Simulation summary

Within DFT (r2SCAN), Ru5Pt7 (Cm) is found to have an atomic volume of 14.5 Å³ per atom.
Within DFT (r2SCAN), Sc5ZrAl6 (Immm) is found to have a bulk elastic modulus of 86 GPa.